Simulation summary

[HSE06 hybrid DFT] zinc-blende SiGe, Co-for-Si substitution (Co_Si), an ordered alloy, charge -2, spin 3/2, about Td symmetry, nucleus: Co with 4 Ge at 2.36 Å, part of the defect and with the most spin (remark: transition-metal guests' couplings missed their lab check; the orbital term is left out, and may be large): ⁵⁹Co principal hyperfine coupling constant (smallest in magnitude) = -62.2 MHz, ⁵⁹Co principal A value (middle by magnitude) = -62.2 MHz, ⁵⁹Co principal hyperfine coupling constant of largest magnitude = -62.2 MHz, core-polarization contribution to the isotropic hyperfine coupling of ⁵⁹Co = -189 MHz
[HSE06 hybrid DFT] HfZrO4 in Pc, Co on Hf's site, polar orthorhombic phase, Hf and Zr in alternate (001) planes, charge -1, spin 2, about C1 symmetry, nucleus: Co with 6 O at 1.86 to 2.22 Å, part of the defect and with the most spin (remark: transition-metal guests' couplings missed their lab check; the orbital term is left out, and may be large): ⁵⁹Co principal hyperfine coupling constant (smallest in magnitude) = -67.7 MHz, ⁵⁹Co principal A value (middle by magnitude) = -199 MHz, ⁵⁹Co principal hyperfine coupling constant of largest magnitude = -218 MHz, core-polarization contribution to the isotropic hyperfine coupling of ⁵⁹Co = -207 MHz